compound & symmetry & case & observed & functional & result \\
\hline
B8 aluminum arsenide & - & +1% uniaxial deformation along [0001] & - & BEEF-vdW & lowest optical phonon at the zone centre (negative if imaginary) 149.9 cm⁻¹ \\
θ-Ni2Si & P63/mmc & - & Ni2Si (Pnma): formation enthalpy = -140.7 kJ/mol (298 K) & AM05 & formation energy -0.6 eV per atom \\
GaB4As4Sb & Imm2, orthorhombic & cell parameters taken from GaB4P4Sb & - & optB88-vdW & density of states within about 0.2 eV of the Fermi level 0.018 states/eV per atom \\
RbK4AgO2Te & P4/mmm & - & - & HSE06 & volume 31 Å³ per atom \\